DFT results

compound, system, theory, remark, result
rhombohedral perovskite lanthanum aluminium oxide, "Sn atom occupying an Al lattice site (Sn_Al), charge -1, atom: Sn with 6 O at 2.11 to 2.20 Å, part of the defect", r2SCAN ΔSCF, "such values missed their lab check, which had only other elements", "Sn 3d XPS chemical shift vs. Sn on the Al site (q = +1) -1.70 eV; initial-state term of ΔE_B(Sn 3d) (reference: Sn on the Al site, defect charge +1) -1.11 eV; final-state contribution to the Sn 3d core-level shift relative to Sn on the Al site in charge state +1 -0.59 eV"
alpha-tin(II) oxide, "defect pair of a N atom occupying an O lattice site and an O-site vacancy (N_O–V_O), charge -1, atom: Sn with 1 N at 2.15 Å and 2 O at 2.27 to 2.32 Å, 2.2 Å from the defect", PBEsol ΔSCF on r2SCAN geometries, "such values missed their lab check, which had only other elements", "E_B(Sn 3d) − E_B(Sn 3d, perfect crystal) -0.75 eV"